At the r²SCAN level, an O atom (bonded to 3 In; 3.08 Å from the defect) at an O vacancy (charge 0; the missing O was bonded to 3 In; nearest metals In at 1.8 Å, In at 1.8 Å, In at 3.0 Å, In at 3.2 Å and In at 3.5 Å) in amorphous phase of In-Ga-Zn-O with 10:1:1 cation stoichiometry (remark: not checked against measurements; a learned potential made the glass; with the core hole its sign may differ) shows an initial-state O 1s core-level binding energy shift relative to the O average in the defect-free film of -0.21 eV and an initial-state O 1s core-level binding energy shift relative to the same atom in the defect-free structure of -0.19 eV.